{"formula": "Cu1 Mn1 N2 Tl1", "sg": "P-4m2", "xc": "DFT-r2SCAN", "net magnetic moment μ [Bohr magnetons per atom]": 0.55}